crystal & case & functional & result \\
\hline
tetragonal (P42/nmc) Hf0.5Zr0.5O2 with N on 1.56% of the anion sites and F on 1.56% of the anion sites & unstressed, disorder represented by a single Hf$_{16}$Zr$_{16}$O$_{62}$NF quasirandom cell & r2SCAN+rVV10 & volume per cation site 33.40 Å³ \\
wurtzite GaN with Y on 33.3% of the cation sites & (0001) film at +3% biaxial strain, one quasi-random Ga32Y16N48 cell & r2SCAN+rVV10 & volume per cation site 27.21 Å³; c/a ratio 1.466; mean internal parameter u 0.4051; mean in-plane stress (positive if tensile) 6.8 GPa \\